According to DFT-PBE, Pd₄GeSi₃ (Pm) (under biaxial strain of +1.2% in the (001) plane) has a density of states within about 0.2 eV of the Fermi energy of 0.250 states/eV per atom, a strain-induced change in total energy of 2.495 meV/atom and a half-trace of the in-plane stress tensor (compression negative) of 2.216 GPa.
According to LDA (VWN), CrVTe₄ (P2/m) has a density of states within about 0.2 eV of the Fermi energy of 0.781 states/eV per atom, a spin polarization near EF of 67.93 % and a highest spin moment of any atom of 2.611 Bohr magnetons.